Computed values

Within r2SCAN ΔSCF on r2SCAN+rVV10 geometries, a C atom (bonded to 3 H and C; C-C 1.53 Å; one of 2 alike) of intact adsorbed Hf(NEtMe)4 on amorphous SiO2 with 4.1 OH per nm² (coverage 0.69 per nm²) (remark: not checked against measurements; one small patch, and a learned potential made the glass; the surface is metastable, as it has a lower form; at best metastable, as a reacted form is lower) is found to have a C 1s core-level shift vs. C bound to 3 H and another C in gas-phase TEMAH of 0.30 eV, an initial-state part of the C 1s shift (relative to C bonded to 3 H and C in gaseous Hf(NEtMe)4) of 1.01 eV and a final-state (screening) part of the C 1s shift (relative to C bonded to 3 H and C in gaseous Hf(NEtMe)4) of -0.71 eV.